Computed values

Formula & Symmetry & System & Functional & Result \\
\hline
FeTh$_2$Se$_5$ & C2/c & at 300 kelvin & r2SCAN & lattice thermal conductivity 1.3 W/(m K); isotopically pure lattice thermal conductivity 1.3 W/(m K); lattice thermal conductivity in 100 nm grains 1.0 W/(m K); lattice thermal diffusivity 0.78 mm²/s; isochoric heat capacity 1.62 MJ/(m³ K); heat capacity weighted anharmonic linewidth percent of frequency 2.7 \\
AgMnInTe$_3$ & Cm & at 300 kelvin & r²SCAN+rVV10 & lattice thermal conductivity 1.8 W/(m K); isotopically pure lattice thermal conductivity 1.8 W/(m K); lattice thermal conductivity in 100 nm grains 1.1 W/(m K); lattice thermal diffusivity 1.4 mm²/s; isochoric heat capacity 1.24 MJ/(m³ K); heat capacity weighted anharmonic linewidth percent of frequency 3.2 \\
Bi$_2$NiMnO$_6$ & C2/c & at 300 kelvin & r²SCAN+U & lattice thermal conductivity (a) 2.6 W/(m K); lattice thermal conductivity (b) 2.5 W/(m K); lattice thermal conductivity (c) 2.5 W/(m K) \\
Zn$_2$GaTaN$_4$ & Pmn2$_1$ & at 300 kelvin & r2SCAN & lattice thermal conductivity (a) 40 W/(m K); lattice thermal conductivity (b) 35 W/(m K); lattice thermal conductivity (c) 44 W/(m K) \\
SrPd$_3$O$_6$ & Cmmm & at 600 kelvin & r2SCAN & lattice thermal conductivity 16 W/(m K); isotopically pure lattice thermal conductivity 16 W/(m K); lattice thermal conductivity in 100 nm grains 9.3 W/(m K); lattice thermal diffusivity 4.9 mm²/s; isochoric heat capacity 3.17 MJ/(m³ K); heat capacity weighted anharmonic linewidth percent of frequency 1.3 \\
Sc2S3 & Fddd & at 600 K & r2SCAN & lattice thermal conductivity (a) 2.7 W/(m K); lattice thermal conductivity (b) 2.6 W/(m K); lattice thermal conductivity (c) 2.6 W/(m K) \\
NaYMgWO$_6$ & P2$_1$ & at 300 kelvin & r2SCAN & lattice thermal conductivity 4.5 W/(m K); isotopically pure lattice thermal conductivity 4.6 W/(m K); lattice thermal conductivity in 100 nm grains 3.0 W/(m K); lattice thermal diffusivity 1.6 mm²/s; isochoric heat capacity 2.78 MJ/(m³ K); heat capacity weighted anharmonic linewidth percent of frequency 2.3 \\
LaGa$_3$(BO$_3$)$_4$ & R32 & at 600 kelvin & r2SCAN & lattice thermal conductivity 2.7 W/(m K); isotopically pure lattice thermal conductivity 2.8 W/(m K); lattice thermal conductivity in 100 nm grains 2.5 W/(m K); lattice thermal diffusivity 0.78 mm²/s; isochoric heat capacity 3.53 MJ/(m³ K); heat capacity weighted anharmonic linewidth percent of frequency 3.8 \\
Sr$_2$CeO$_4$ & Pbam & at 600 kelvin & r2SCAN & lattice thermal conductivity (a) 2.8 W/(m K); lattice thermal conductivity (b) 2.7 W/(m K); lattice thermal conductivity (c) 3.9 W/(m K) \\
Lu$_2$Ti$_2$O$_7$ & C2/m & at 600 kelvin & r2SCAN & lattice thermal conductivity (a) 3.2 W/(m K); lattice thermal conductivity (b) 2.8 W/(m K); lattice thermal conductivity (c) 2.9 W/(m K) \\
PtCr$_2$O$_6$ & Pnnm & at 300 kelvin & r²SCAN+U & lattice thermal conductivity 28 W/(m K); isotopically pure lattice thermal conductivity 29 W/(m K); lattice thermal conductivity in 100 nm grains 13 W/(m K); lattice thermal diffusivity 10 mm²/s; isochoric heat capacity 2.85 MJ/(m³ K); heat capacity weighted anharmonic linewidth percent of frequency 0.68 \\
Sc$_2$(SeO$_3$)(SeO$_4$)(TeO$_3$) & P2$_1$/c & at 300 kelvin & r2SCAN & lattice thermal conductivity 1.1 W/(m K); isotopically pure lattice thermal conductivity 1.1 W/(m K); lattice thermal conductivity in 100 nm grains 1.0 W/(m K); lattice thermal diffusivity 0.53 mm²/s; isochoric heat capacity 2.08 MJ/(m³ K); heat capacity weighted anharmonic linewidth percent of frequency 4.2 \\
Sr$_6$Sb$_2$AsP & P2$_1$/c & at 300 kelvin & r²SCAN+rVV10 & lattice thermal conductivity (a) 0.59 W/(m K); lattice thermal conductivity (b) 0.71 W/(m K); lattice thermal conductivity (c) 0.67 W/(m K) \\
SrAl2Si2O8 & C2/c & at 600 K & r2SCAN & lattice thermal conductivity (a) 1.5 W/(m K); lattice thermal conductivity (b) 1.3 W/(m K); lattice thermal conductivity (c) 1.4 W/(m K) \\
Ba$_2$PN$_3$ & P-1 & at 600 kelvin & r2SCAN & lattice thermal conductivity 1.1 W/(m K); isotopically pure lattice thermal conductivity 1.1 W/(m K); lattice thermal conductivity in 100 nm grains 1.0 W/(m K); lattice thermal diffusivity 0.51 mm²/s; isochoric heat capacity 2.19 MJ/(m³ K); heat capacity weighted anharmonic linewidth percent of frequency 6.8 \\
La$_3$WO$_6$Cl$_3$ & P6$_3$/m & at 300 kelvin & r2SCAN & lattice thermal conductivity 3.2 W/(m K); isotopically pure lattice thermal conductivity 3.3 W/(m K); lattice thermal conductivity in 100 nm grains 2.4 W/(m K); lattice thermal diffusivity 1.5 mm²/s; isochoric heat capacity 2.12 MJ/(m³ K); heat capacity weighted anharmonic linewidth percent of frequency 1.8 \\